DFT results

[DFT (r2SCAN)] Ti₆In₂CO (space group Fm-3m, No. 225): nearest-neighbour bond length d(Ti–C) = 2.11 Å, nearest-neighbour bond length d(Ti–O) = 2.11 Å, nearest-neighbour bond length d(Ti–In) = 2.98 Å
[r2SCAN+rVV10] Y₄SbAs₂P (space group P2/m, No. 10): nearest-neighbour bond length d(Y–As) = 2.87 Å, nearest-neighbour bond length d(Y–P) = 2.91 Å, nearest-neighbour bond length d(Y–Sb) = 3.00 Å
[DFT (r2SCAN)] Y₅Pd₂Zn (space group I4/mcm, No. 140): shortest Pd–Pd distance = 2.94 Å, nearest-neighbour bond length d(Y–Pd) = 2.96 Å, nearest-neighbour bond length d(Y–Zn) = 3.25 Å
[DFT (r2SCAN)] Fe2Pd3Pt (space group Cmcm): nearest-neighbour bond length d(Fe–Pd) = 2.60 Å, nearest-neighbour bond length d(Fe–Pt) = 2.66 Å
[DFT (r2SCAN)] Zr₂Nb₃Ge₄ (space group P2₁/c, No. 14): shortest Ge–Ge distance = 2.56 Å, nearest-neighbour bond length d(Nb–Ge) = 2.58 Å, nearest-neighbour bond length d(Zr–Ge) = 2.78 Å
[DFT (r2SCAN)] V₃Se₄ (space group C2/m, No. 12): nearest-neighbour bond length d(V–Se) = 2.51 Å
[DFT (r2SCAN)] Li₃MnN₂ (space group Cmcm, No. 63): nearest-neighbour bond length d(Mn–N) = 1.69 Å, nearest-neighbour bond length d(Li–N) = 2.05 Å
[DFT (r2SCAN)] thulium(III) sulfide (space group P2₁/m, No. 11): nearest-neighbour bond length d(Tm–S) = 2.62 Å
[r2SCAN+rVV10] C6H7K2NO9S (space group P-1): nearest-neighbour bond length d(K–O) = 2.66 Å
[DFT (r2SCAN)] AuGeTe (space group P3m1): nearest-neighbour bond length d(Au–Ge) = 2.67 Å, nearest-neighbour bond length d(Au–Te) = 2.88 Å
[r2SCAN+U] Na₂LiPuCl₆ (space group R3, No. 146): nearest-neighbour bond length d(Li–Cl) = 2.57 Å, nearest-neighbour bond length d(Pu–Cl) = 2.71 Å, nearest-neighbour bond length d(Na–Cl) = 2.74 Å
[DFT (r2SCAN)] CaMnAl₉ (space group P6₃/mmc, No. 194): nearest-neighbour bond length d(Mn–Al) = 2.47 Å, nearest-neighbour bond length d(Ca–Al) = 3.27 Å